DFT results

Formula	Symmetry	System	Theory	Remark	Result
V2MoAl	No. 131	-1.5% uniaxial strain along [110]	LDA	-	calculated energy gap 0.00 eV
CaSiSe3	No. 221	-	r2SCAN+D3(BJ)-ATM	-	DOS within ~0.2 eV of E_F 0.411 states/eV per atom
Au2Ag6Bi	No. 71	at 6 GPa	HSE	-	calculated energy gap 0.00 eV
Sb2Al3PAs4	No. 44	-	GGA-PBEsol	-	DOS within ~0.2 eV of E_F 0.367 states/eV per atom
Mn4Pd8MgInBi2	C2/m	-	GGA-PBEsol	-	calculated energy gap 0.00 eV
BaCuO2	Cmmm	+1.6% uniaxial strain along [010]	GGA-PBEsol	-	elastic strain energy 2.553 meV/atom; longitudinal stress in uniaxial tension (+) or compression (−) 3.412 GPa
Co4PtNi3	No. 12	-2.25% biaxial strain in the (100) plane	PBEsol+DMFT	-	maximum PM-phase persistent d-shell moment 0.982 Bohr magnetons; largest instantaneous d-shell magnetic moment 1.674 Bohr magnetons; ratio of the quasiparticle effective mass to the band mass 2.304
SiSb2Te4	No. 166	R-3m order with 20% unlike pairs	r2SCAN+rVV10	-	DOS within ~0.4 eV of E_F 0.363 states/eV per atom; ΔE relative to the R-3m ordered structure (40% unlike pairs) 26.86 meV/atom
MgMn3Te4	P-43m	-	LDA	not the ground state	maximum site-projected spin moment 4.320 Bohr magnetons
CoIr4Zn	P4/mmm	-	GGA-PBEsol	-	bulk elastic modulus 286 GPa
MgY2HfO6	No. 148	-	r²SCAN	-	density 6.381 g cm⁻³; mean NN distance 2.100 Å; a-axis lattice constant 5.594 Å; c-axis lattice parameter 13.73 Å; mean bond length between the Y site and its 3 nearest neighbours 2.214 Å
Nb2GaSi	No. 194	-	PET-OMAD-S (machine-learned potential)	-	ΔH_f -0.25 eV per atom
Mg2Ga2S5	No. 164	-2% biaxial strain in the (0001) plane	sX-LDA	-	average volume per atom 18.8 Å^3/atom
gurimite (Ba3V2O8)	-	+2% biaxial strain in the (0001) plane, other dimensions held	HSE	-	mean NN distance 1.926 Å; shortest V–X distance (X in the first shell) 1.686 Å; maximum distance from V to its first-shell neighbors 1.716 Å
YMnRh2	No. 47	-	GGA-PBEsol	-	average volume per atom 16.3 Å^3/atom
TlCu2InCl6	No. 148	-2.25% uniaxial strain along [11-20]	r²SCAN	-	elastic strain energy 0.556 meV/atom; longitudinal stress in uniaxial tension (+) or compression (−) -0.264 GPa